Computed values

LDA on r²SCAN+rVV10 geometries predicts that a free-standing (110) film of 5 cation layers cut from cubic (Fm-3m) ZrO2 (bare, held to its symmetry) (remark: not checked against measurements; keeps its phase only while its symmetry is held) has a surface energy γ (mean of both faces) of 1.75 J m-2, an energy with respect to the bulk monoclinic (P21/c) phase of 891.1 meV per cation and an absolute vacuum-level difference between the two surfaces of 0.00 eV.